Calculated properties

| Crystal | Space group | System | Functional | Remark | Result |
|---|---|---|---|---|---|
| a-InZnO (In:Zn = 1:2) | - | Zn atom (bonded to 4 O; 2.97 Å from the defect) at interstitial H (charge -1; as a hydroxyl; nearest metals Zn at 2.3 Å, Zn at 2.4 Å, In at 2.8 Å, Zn at 3.0 Å and In at 3.0 Å) | r2SCAN meta-GGA | such values missed their lab check; a learned potential made the glass; it may ionize in a larger cell; metals trap two of the electrons, and in HSE06 such forms are almost never as stable as charge +1 | quadrupole coupling C_Q of ⁶⁷Zn 27.8 MHz; field-gradient asymmetry η 0.06 |
| tetragonal (P42/nmc) ZrO2 with Ce on 6.25% of the cation sites | - | clamped to the polar phase's (111) plane at +1% biaxial strain, in its own lowest orientation, one quasi-random Zr30Ce2O64 cell | DFT-LDA | the same calculation in r2SCAN+rVV10 missed its lab check | energy relative to the polar Pca21 film 0.7 meV per formula unit |
| the gas-phase insertion Ti(CH3)Cl3 + SiCl2 → Ti(SiCl2CH3)Cl3 | - | - | CCSD(T)//ωB97X-D3(BJ) | the same calculation in ωB97M-V missed its lab check on activation energies; its basis overbinds saddles with such heavy atoms, so the barrier is probably too low | activation enthalpy at 298 K (from separated reactants, singlet path) 5.5 kJ/mol |
| amorphous In-Ga-Zn oxide (In:Ga:Zn = 10:1:1) | - | O atom (of a hydroxyl; neighbours In at 2.20 Å (which has 4 O), Zn at 2.30 Å (5 O), In at 2.37 Å (6 O); H at 0.976 Å; 0.98 Å from the defect) at interstitial H (charge -1; as a hydroxyl; nearest metals Ga at 2.7 Å, Zn at 2.7 Å, In at 2.8 Å, In at 3.0 Å and In at 3.2 Å) | r2SCAN ΔSCF | a learned potential made the glass; it may ionize in a larger cell; metals trap two of the electrons, and in HSE06 such forms are almost never as stable as charge +1; includes a lasting rearrangement of the glass; without the cell's charged background, about 0.2 eV higher per unit of positive charge | core-level O 1s binding-energy shift (relative to its element's mean in the defect-free film) 0.92 eV |
| amorphous In-Ga-Zn oxide (In:Ga:Zn = 5:1:6) | - | In atom (bonded to 5 O; 2.64 Å from the defect) at interstitial H (charge +1; as a hydroxyl; nearest metals In at 2.6 Å, In at 2.6 Å, Zn at 2.7 Å, Zn at 2.7 Å and In at 3.0 Å) | HSE06 on r2SCAN geometries | such values missed their lab check, which had only other elements; a learned potential made the glass | quadrupole coupling C_Q of ¹¹⁵In -108 MHz |
| beta-gallium sesquioxide | - | cadmium-on-gallium substitution (CdGa), q = -1 defect at the Ga(oct) position | r2SCAN meta-GGA | - | distance from Cd to O (the nearest O) 2.15 Å; stretching force constant between Cd and O (the nearest O) 7.7 eV/Å²; distance from Cd to O (the 2nd to 3rd nearest O) 2.19 Å; stretching force constant between Cd and O (the 2nd to 3rd nearest O) 6.3 eV/Å²; distance from Cd to O (the 4th nearest O) 2.27 Å; stretching force constant between Cd and O (the 4th nearest O) 4.4 eV/Å² |
| a 6-atom Cu cluster on bare Si(100), with buckled dimers (p(2×2)) | - | lowest form found, unreacted with the surface | HSE06+D3(BJ)//r2SCAN+rVV10 | the same calculation in r2SCAN+rVV10 missed its lab check; may include a change of the surface itself; an atom lies within the surface; includes the cost of raising sunken adatoms to the surface; the intact adatom is only metastable | binding energy per atom against isolated adatoms (positive if bound) 0.32 eV |
| atomic N adsorbed on the clean IrO$_{2}$(110) surface | - | coverage 0.83 per nm², reacted: NO (with O from the surface, on Ir) | rev-vdW-DF2 | the same calculation in r2SCAN+rVV10 missed its lab check; the thin slab distorts; other products may be lower | reactive adsorption energy from the gas (negative if exothermic) -4.74 eV |
| the aqueous cleavage of the Si-N bond of SiF3-N(SiH3)2 (a cluster model of silicon nitride) by acid hydrolysis with H3O⁺ | - | no further explicit waters, etchant at 1 mol/L, associative path | LC-ωPBE-D3(BJ)/SMD//B3LYP-D4 | this method missed its lab check; with so few waters the barrier may be far off; ωB97M-V's Si-N barriers are far below those from measured etch rates | Gibbs energy barrier at 25 °C (largest rise from the reactants or any minimum reached first) 98.0 kJ/mol; log10 of the Eyring rate per bond in s⁻¹ (25 °C, 1 mol/L of etchant) -4.4 |
| amorphous InGaZnO_x (In/Ga/Zn molar ratio 1/1/2) | - | O atom (bonded to 1 In, 1 Ga and 2 Zn at 1.85 to 2.31 Å), sample 8, generated by quenching, no defect introduced | r2SCAN meta-GGA | such values missed their lab check; a learned potential made the glass | quadrupole coupling C_Q of ¹⁷O -3.42 MHz; field-gradient asymmetry η 0.87 |
| a-InGaO (In:Ga = 1:5) | - | Ga atom (bonded to 4 O at 1.84 to 1.89 Å) (the 2nd highest in coupling of 3 such), sample 3, generated by quenching, no defect introduced | HSE06 on r2SCAN geometries | such values missed their lab check; a learned potential made the glass | quadrupole coupling C_Q of ⁷¹Ga 10.9 MHz |
| CNTi$_{2}$ | I4$_{1}$/amd | interstitial gold atom (Au$_{\mathrm{i}}$), atomically ordered alloy | PBEsol on r2SCAN geometries | not checked against measurements; it pushes an atom of C off its site | solution energy (against bulk Au) 10.23 eV |
| bixbyite diindium trioxide | - | zinc-on-indium substitution (ZnIn), In site type: 6 × O at mean 2.19 Å, spin polarization 2 μB at q = +1 and 1 μB at q = 0 | DD-r2SCAN | the same atoms are lower as another defect | transition level above valence band (+1/0) 1.06 eV; transition level below conduction band (+1/0) 2.45 eV |
| the reaction Ti(CH3)Cl3* → Ti(CH3)Cl2* + Cl* on Al-terminated γ-TiAl(110) precovered with 8.8 Cl per nm² | - | 1.37 nm² cell | optB88-vdW//rev-vdW-DF2 | the same calculation in rev-vdW-DF2 missed its lab check on clean surfaces' barriers; the surface itself rearranges; the layer rearranges into a lower form than its reference; an adsorbed state may be short-lived; counts from the reactant's rearranged layer; the top may be too high, as its layer is in a higher form than the reactant's; the search may have missed a lower arrangement of the layer; may include a further rebuilding of the surface; the layer is metastable; only an estimate, as no saddle converged | activation barrier from the adsorbed reactant 3.02 eV |
| amorphous In-Ga oxide (In:Ga = 1:1) | - | Ga atom (with a share of the trapped electrons; neighbours O at 1.84, 1.92 and 1.96 Å; nearest metal In at 2.62 Å; 1.5 Å from the defect) at an O vacancy holding one H (charge -1; as H on metal; the missing O was bonded to 2 In and 1 Ga; nearest metals Ga at 1.5 Å, In at 1.8 Å, In at 2.3 Å, Ga at 3.0 Å and Ga at 3.3 Å) | LAK ΔSCF on r2SCAN geometries | not checked against measurements; a learned potential made the glass; it may ionize in a larger cell; metals trap two of the electrons, and in HSE06 such forms are almost never as stable as charge +1; without the cell's charged background, about 0.2 eV higher per unit of positive charge | core-level Ga 2p binding-energy shift (relative to its element's mean in the defect-free film) -0.51 eV |
| WO$_{3}$ (tungstia) | P2$_{1}$/c | iridium-on-tungsten substitution (IrW) | HSE06 hybrid DFT | a further charge may be stable | lowest stable charge -3 e |
| NiSi$_{2}$ (nickel disilicide) | Fm$\bar{3}$m | iridium-on-nickel substitution (IrNi) | RPBE on r2SCAN geometries | not checked against measurements | solution energy (against bulk Ir and bulk Ni) -0.70 eV |
| hydroxylated (001) surface of monoclinic ZrO$_{2}$ with 7.5 bridging OH groups per nm² | - | surface Zr atom (bonded to 6 O, and to O of the adsorbate; 1.1 Å below the adsorbate-free surface's top heavy atom) beside the adsorbed product of the step O-H* + Ti(OiPr)4 → O-Ti(OiPr)3* + iPrOH, coverage = 0.93/nm2 | r2SCAN+rVV10 | the product may have lower forms | shortest bond length Zr-O 2.02 Å; longest bond length Zr-O 2.32 Å; bond length Zr-O (to the adsorbate) 2.28 Å |
| first transition state in AlN etching by aqueous HF with H$_{3}$O⁺, modeled as Al-N bond breaking in the AlF$_{2}$(H$_{2}$O)-NHAl(OH)$_{2}$(H$_{2}$O) cluster | - | 3 further explicit waters, etchant at 1 mol/L, its parts already together, a path on which the metal first binds the new group; at this point: Al-F forms and H transfer | B3LYP-D4/C-PCM | - | Al-N distance (bond to the leaving group) 1.897 Å; magnitude of the imaginary frequency 119 cm-1; Al-F distance (forming bond) 2.586 Å; angle between the forming bond and the bond to the leaving group 77 degrees |
| α-aluminum(III) oxide | - | cadmium-on-aluminum substitution (CdAl), charge 0, spin 1/2, about C1 symmetry, nucleus: Cd with 6 O at 2.03 to 2.23 Å, part of the defect, 2.18 Å from the atom with the most spin | DD-PBE0 on HSE06 geometries | the isotropic part lacks core polarization | isotropic ¹¹¹Cd hyperfine coupling a 480 MHz; axial ¹¹¹Cd hyperfine coupling b (A∥ = a + 2b) -67.6 MHz |
| fluorinated monoclinic HfO2(-111), with 18.3 F per nm², after 4.6 exchanges per nm² of O for 2 F | - | one impact of a neutral 50 eV Ar atom, incident along the normal, on a line that passes 0.85 Å from F 2.1 Å below the top and 1.61 Å from Hf 2.9 Å below the top, slab at 0 K, depths below the host's highest atom, negative above it | r2SCAN molecular dynamics | one trajectory, not a mean | depth of the projectile (at 25.7 fs) 1.24 Å; depth of the projectile (at 26.7 fs) 1.37 Å; depth of the projectile (at 48.5 fs) 2.92 Å; depth of the projectile (at 89 fs) 3.28 Å; depth of the projectile (at 202.4 fs) 1.17 Å; depth of the projectile (at 274.3 fs) -0.71 Å |
| a-GaZnO (Ga:Zn = 1:5) | - | H atom (of a hydroxyl; nearest O at 1.008 and 1.65 Å; its O has Zn at 1.98 Å (which has 4 O), Zn at 2.02 Å (4 O), Zn at 2.03 Å (4 O)) at interstitial H (charge +1; as a hydroxyl; nearest metals Zn at 2.4 Å, Zn at 2.5 Å, Zn at 2.5 Å, Zn at 2.6 Å and Zn at 2.6 Å) | HSE06 on r2SCAN geometries | such values missed their lab check, which had only other elements; a learned potential made the glass | quadrupole coupling C_Q of ²H 0.174 MHz; field-gradient asymmetry η 0.03 |
| gas-phase reaction AlH2Me → AlHMe + H | - | - | a collision-limit estimate on ωB97M(2)//PBE0-D3(BJ) | not checked against measurements | log10 of an upper bound on the high-pressure rate constant in s⁻¹ (200 °C) -22.8; log10 of an upper bound on the high-pressure rate constant in s⁻¹ (300 °C) -15.9; log10 of an upper bound on the high-pressure rate constant in s⁻¹ (400 °C) -11.1 |
| cleavage of the Si–O bond in the Hf silicate model cluster Si(OH)$_{3}$-OHf(OH)$_{3}$ by aqueous H$_{3}$PO$_{4}$ | - | microsolvated by 3 extra waters, 1 mol/L etchant, associative route | LC-ωPBE-D3(BJ)/SMD//B3LYP-D4 | this method missed its lab check; in ωB97M-V/SMD it lies below a neighboring minimum, so is no barrier from that side; includes the metal's uptake of water; the metal may hold too few waters; forms with a further bridge, which can be much lower, were left out | Gibbs energy of the third transition state relative to the separated reactants (H transfer, 25 °C) -13.7 kJ/mol |
| 2H-moly disulfide | P6$_{3}$/mmc | carbon-on-sulfur substitution (CS), 2H polytype, at the measured lattice, charge -1, C3v symmetry, local vibrational mode: the 2nd highest of 2, mainly a stretch of Mo-C, degenerate | DFT (PBEsol) | - | harmonic wavenumber 582 cm-1 |
| amorphous InGaZnO_x (In/Ga/Zn molar ratio 3/1/2) | - | Zn atom (neighbours O at 1.95, 1.95 and 2.03 Å; H at 1.66 Å; nearest metal Ga at 2.90 Å; 1.66 Å from the defect) at an O vacancy holding two H (charge 0; as two H on metals; the missing O was bonded to 1 In and 2 Zn; nearest metals Zn at 2.0 Å, In at 2.0 Å, Zn at 2.3 Å, In at 3.2 Å and Ga at 3.5 Å) | r2SCAN meta-GGA | not checked against measurements; a learned potential made the glass; with the core hole its sign may differ | initial-state Zn 1s binding-energy shift (relative to its element's mean in the defect-free film) 0.81 eV; initial-state Zn 1s binding-energy shift (relative to the same atom without the defect) 0.80 eV |
| clean InP(001)-(2×4), heterodimer-terminated | - | reaction Sb2(g) → Sb2* (adsorption of a growth species), cell area 2.77 nm² | HSE06-D3(BJ)//r2SCAN+rVV10 | not checked against measurements; a bond of the slab itself opens | adsorption energy (negative if bound) -3.97 eV |
| clean wz-ZnO(10$\bar{1}$0) surface | - | O atom (in CH3O; bonded to C, and to 2 Zn of the surface) of the adsorbed product of the step MeOH → OMe* + H* (MeOH dissociates at a bond to H), coverage = 0.75/nm2 | r2SCAN on r2SCAN+rVV10 geometries | the product may have lower forms | Bader charge of O (ground state) -1.20 e; Bader charge of O (with the core hole, counting its charge) -0.72 e; adsorbate's gain of Bader electrons with the core hole (which overstates the charge transfer) 0.31 |
| a-InGaO (In:Ga = 2:1) | - | O atom (bonded to 4 In; 2.80 Å from the defect) at interstitial H (charge -1; as a hydroxyl; nearest metals Ga at 2.5 Å, In at 2.6 Å, In at 2.7 Å, Ga at 2.8 Å and In at 3.5 Å) | LAK on r2SCAN geometries | such values missed their lab check; a learned potential made the glass; it may ionize in a larger cell; metals trap two of the electrons, and in HSE06 such forms are almost never as stable as charge +1 | quadrupole coupling C_Q of ¹⁷O 3.16 MHz |
| Mg-segregated W(001)/TiN(001) coincidence interface | - | one solute atom per 0.80 nm², with TiN strained -0.2% and -0.2% to fit a 8:9 surface-cell match at 45° rotation | r2SCAN meta-GGA | this method missed its lab check; an idealized interface, with no sites tried inside the TiN | Rice-Wang change in the work of separation per solute atom (negative if embrittling) (solute on the TiN fracture surface) 1.16 eV; change in the work of separation per area (solute on the TiN fracture surface) 0.23 J/m² |
| V_O–2F complex near the interface of a-ZrO$_{2}$ on a-Al$_{2}$O$_{3}$ | - | distance from interface 1 into the amorphous Al$_{2}$O$_{3}$: 0.1 Å | HSE06 hybrid DFT | one site in one model; shallow levels aren't counted; a nearby site is lower; a lower state of another sort isn't counted; includes a wider rearrangement of the stack; its depth differs with its charge | stable charge with the Fermi level at the VBM of amorphous ZrO2 2 e; stable charge with the Fermi level at the CBM of amorphous ZrO2 0.00 e |
| amorphous InGaZnO_x (In/Ga/Zn molar ratio 1/3/2) | - | nearest metal to an H on metal at an O vacancy holding two H (charge 0) | LAK on r2SCAN geometries | such values missed their lab check; a learned potential made the glass; some sites aren't minima in HSE06; some sites include a lasting rearrangement of the glass | size of the quadrupole coupling C_Q of ⁷¹Ga (mean over 10 sites where that is Ga) 18.6 MHz; size of the quadrupole coupling C_Q of ⁷¹Ga (lowest of 10 sites where that is Ga) 8.1 MHz; size of the quadrupole coupling C_Q of ⁷¹Ga (highest of 10 sites where that is Ga) 28.3 MHz; scatter (1σ) of the size of the quadrupole coupling C_Q of ⁷¹Ga (over 10 sites where that is Ga) 7.2 MHz |